{"formula": "Zn2CdK2S4", "sg": "C2/m, no. 12", "xc": "r²SCAN", "effective mass of electrons [m_0]": 0.29}
{"formula": "NpLi8Se6", "sg": "R-3, no. 148", "xc": "r²SCAN", "effective mass of electrons [m_0]": 9.70}
{"formula": "Li2K2GeO4", "sg": "P-1, no. 2", "xc": "r²SCAN", "effective mass of electrons [m_0]": 0.49}
{"formula": "PuMnCl5", "sg": "C2/c, no. 15", "xc": "r²SCAN+U+rVV10", "effective mass of electrons [m_0]": 15.00}
{"formula": "C10H17Cl5ORuS2", "sg": "P-1, no. 2", "xc": "r²SCAN+rVV10", "effective mass of electrons [m_0]": 19.00}
{"formula": "Ti2Sr2As2OF2", "sg": "I4/mmm, no. 139", "xc": "r²SCAN", "effective mass of electrons [m_0]": 0.93}
{"formula": "C8H17B10NO", "sg": "P21, no. 4", "xc": "r²SCAN+rVV10", "effective mass of electrons [m_0]": 9.50}
{"formula": "CaAgSb", "sg": "F-43m", "xc": "r²SCAN+rVV10", "effective mass of electrons [m_0]": 0.38}
{"formula": "U3PtK2O12", "sg": "R-3m, no. 166", "xc": "r²SCAN", "effective mass of electrons [m_0]": 18.00}
{"formula": "ordered Mg0.5Hg0.5Te", "sg": "P3m1, no. 156", "xc": "r²SCAN+rVV10", "effective mass of electrons [m_0]": 0.32}
{"formula": "C3H20Cl2N2O5Pt", "sg": "P-1", "xc": "r²SCAN+rVV10", "effective mass of electrons [m_0]": 4.20}
{"formula": "BiK2HCl6", "sg": "P1, no. 1", "xc": "r²SCAN+rVV10", "effective mass of electrons [m_0]": 3.40}
{"formula": "Rb3Fr2IO6", "sg": "C2/m, no. 12", "xc": "r²SCAN", "effective mass of electrons [m_0]": 0.39}
{"formula": "ZnS (zinc sulfide)", "sg": "P3m1, no. 156", "xc": "r²SCAN", "effective mass of electrons [m_0]": 0.22, "observed": "ZnS (phase not stated): electron mass = 0.28 m_e (at Γ)"}
{"formula": "ordered Mg0.25Cd0.5Zn0.25Se", "sg": "I-4, no. 82", "xc": "r²SCAN+rVV10", "effective mass of electrons [m_0]": 0.15}
{"formula": "KCs5H6", "sg": "C2/m, no. 12", "xc": "r²SCAN+rVV10", "effective mass of electrons [m_0]": 0.51}